Crystal; Method; Remark; Cu–V pair migration energy (Al sites) [eV]
Cu diffusion in bulk Al; RPBE; the same calculation in r2SCAN missed its lab check; 0.51